First-principles data

crystal, theory, remark, result
"the asymmetric 78.6° tilt grain boundary about [110], (0 0 1)/(-7 7 2) in fcc Cu", r²SCAN, a lower structure may exist; may depend on the cell's size, "excess volume divided by interface area, δV 0.20 Å; d_min(Cu-Cu) 2.38 Å"
asymmetric 50.1° grain boundary (2 -3 0)/(-2 8 -7) (Σ39) in fcc Ir, r²SCAN, -, "excess volume divided by interface area, δV 0.38 Å; d_min(Ir-Ir) 2.49 Å"
asymmetric 45.0° grain boundary (4 -4 1)/(-1 -14 10) (Σ99) in fluorite CoSi2, r²SCAN, -, "excess volume divided by interface area, δV 0.15 Å; d_min(Si-Si) 2.32 Å; minimum Si-Co distance 2.15 Å; d_min(Co-Co) 2.42 Å"
the asymmetric 52.2° grain boundary (5 -11 3)/(-5 -9 7) (Σ31) in L12 Al3Sc, r²SCAN, -, "excess volume divided by interface area, δV 0.40 Å; d_min(Al-Al) 2.51 Å; minimum Al-Sc distance 2.66 Å; d_min(Sc-Sc) 3.03 Å"
extrinsic stacking fault on (1 1 1) with displacement vector 1/6[1 1 -2] on each of two planes in fcc Au, r²SCAN, -, "excess volume divided by interface area, δV 0.05 Å; d_min(Au-Au) 2.92 Å"
C11b WSi2 (-9 3 4)/(-5 -1 20) 60° asymmetric grain boundary, r²SCAN, -, "excess volume divided by interface area, δV 0.31 Å; d_min(Si-Si) 2.25 Å; minimum Si-W distance 2.44 Å; d_min(W-W) 2.59 Å"
Al-rich (1 0 0) antiphase boundary with displacement vector 1/2[1 -1 1] in CsCl-type RhAl, r²SCAN, -, excess volume per area (against the perfect crystal with as many atoms) 0.05 Å; d_min(Al-Al) 2.72 Å; minimum Al-Rh distance 2.50 Å; d_min(Rh-Rh) 2.98 Å
the asymmetric 60° grain boundary (-3 3 -4)/(0 3 -1) in θ-CuAl2, r²SCAN, -, "excess volume divided by interface area, δV 0.04 Å; d_min(Al-Al) 2.58 Å; minimum Al-Cu distance 2.42 Å; d_min(Cu-Cu) 2.39 Å"
asymmetric 35.4° grain boundary (1 -4 1)/(-11 -4 5) (Σ27) in L12 Al3Lu, r²SCAN, -, "excess volume divided by interface area, δV 0.46 Å; d_min(Al-Al) 2.54 Å; minimum Al-Lu distance 2.75 Å; d_min(Lu-Lu) 3.16 Å"
the asymmetric 52.2° grain boundary (3 -4 0)/(2 -11 10) (Σ75) in fcc Ag, r²SCAN, a lower structure may exist; may depend on the cell's size, "excess volume divided by interface area, δV 0.32 Å; d_min(Ag-Ag) 2.66 Å"
"hcp Ru asymmetric GB, 72°, (13 -9 -4 1)/(-12 5 7 9)", r²SCAN, -, "excess volume divided by interface area, δV 0.28 Å; d_min(Ru-Ru) 2.37 Å"
asymmetric 61.9° grain boundary (1 -5 5)/(-7 -1 1) (Σ17) in fcc Rh, r²SCAN, -, "excess volume divided by interface area, δV 0.18 Å; d_min(Rh-Rh) 2.51 Å"